crystal; symmetry; case; functional; peak figure of merit with electrons at 600 K for the lattice scaled from 300 K
Li₆BaBi₂Te; R3m, rhombohedral; temperature: 300; derived from AMSET without the carriers' screening of phonons (r2SCAN's bands fitted to HSE06's, with spin-orbit coupling), and from the phonons' Boltzmann equation (r2SCAN+rVV10); 0.7
BaCu₂SnTe₄; P3₁21, trigonal; temperature: 600, bands: hse06, carriers: electrons, doping: 19; derived from AMSET without the carriers' screening of phonons (r2SCAN's bands fitted to HSE06's, with spin-orbit coupling), and from the phonons' Boltzmann equation (r2SCAN+rVV10); 1.01
Cu₂MgO₄; I4₁/amd, tetragonal; -; derived from AMSET without the carriers' screening of phonons (r2SCAN's bands fitted to HSE06's, with spin-orbit coupling), and from the phonons' Boltzmann equation (r2SCAN+U); 0.070
Tl₂InAlTe₄; P4/nbm, tetragonal; temperature: 600, bands: hse06, carriers: electrons, doping: 19; derived from AMSET without the carriers' screening of phonons (r2SCAN's bands fitted to HSE06's, with spin-orbit coupling), and from the phonons' Boltzmann equation (r2SCAN+rVV10); 1.33
AcCoC₂; P4₁, tetragonal; temperature: 300; derived from AMSET without the carriers' screening of phonons (r2SCAN's bands fitted to HSE06's, with spin-orbit coupling), and from the phonons' Boltzmann equation (r2SCAN+rVV10); 0.29
InGaTe₅; I-4, tetragonal; temperature: 300; derived from AMSET without the carriers' screening of phonons (r2SCAN's bands fitted to HSE06's, with spin-orbit coupling), and from the phonons' Boltzmann equation (r2SCAN); 1.04
NaAlAs₄; Pnma, orthorhombic; temperature: 300; derived from AMSET without the carriers' screening of phonons (r2SCAN's bands fitted to HSE06's, with spin-orbit coupling), and from the phonons' Boltzmann equation (r2SCAN+rVV10); 0.76
NaAlSb₄; Pnma, orthorhombic; temperature: 300; derived from AMSET without the carriers' screening of phonons (r2SCAN's bands fitted to HSE06's, with spin-orbit coupling), and from the phonons' Boltzmann equation (r2SCAN+rVV10); 1.28